At the PBEsol on r2SCAN geometries level, Ir-for-Ti substitution in amorphous Ti47N33O20 (averaged over the different sites) (remark: not checked against measurements; a learned potential made the glass; some hops don't start from their lowest state; only 2 sites gave a value; sites were chosen for an easy hop of the host's atom) shows a binding energy to a neighbouring Ti vacancy (positive if they attract) of -0.01 eV and an activation energy of the vacancy hop relative to Ti's own (barrier difference less binding) of 0.01 eV.